## amorphous InGaZnO4, Zn atom (bonded to 4 O; 3.57 Å from the defect) at an O vacancy (charge 0; the missing O was bonded to 2 In and 2 Zn; nearest metals In at 1.7 Å, Zn at 1.8 Å, In at 2.4 Å, Ga at 3.0 Å and Zn at 3.5 Å)
HSE06 on r2SCAN geometries results
remark: such values missed their lab check; a learned potential made the glass; includes a lasting rearrangement of the glass
quadrupole coupling C_Q of ⁶⁷Zn: 17.4 MHz